DFT results

Ti2Rh5Ir (Pbam)
functional: DFT-r2SCAN
calculated energy gap including spin-orbit interaction: 0.00 eV

K2AgPa2Se6 (C2/c)
functional: r2SCAN+rVV10
calculated energy gap including spin-orbit interaction: 0.00 eV

HgGaCl (No. 2)
functional: DFT-HSE06
calculated energy gap including spin-orbit interaction: 0.00 eV

Na4U3ZrN8 (No. 166)
functional: DFT-r2SCAN
calculated energy gap including spin-orbit interaction: 0.36 eV

AuGe2S2 (C2/m)
functional: r2SCAN+rVV10
calculated energy gap including spin-orbit interaction: 0.00 eV

Sn6TeSe2S3 (C2/m)
functional: DFT-HSE06
calculated energy gap including spin-orbit interaction: 0.00 eV

Li4Dy3TmTe8 (No. 166)
functional: r2SCAN+rVV10
remark: 4f levels left out
calculated energy gap including spin-orbit interaction: 0.94 eV

La2PtAg (No. 11)
functional: DFT-r2SCAN
calculated energy gap including spin-orbit interaction: 0.00 eV

Ta5MnFe4 (No. 123)
functional: DFT-r2SCAN
calculated energy gap including spin-orbit interaction: 0.00 eV

La3AcH8 (No. 221)
functional: DFT-HSE06
calculated energy gap including spin-orbit interaction: 0.00 eV

Y3InSe2 (No. 71)
functional: DFT-HSE06
calculated energy gap including spin-orbit interaction: 0.00 eV

Th2CmO6 (No. 164)
functional: DFT-r2SCAN
calculated energy gap including spin-orbit interaction: 0.00 eV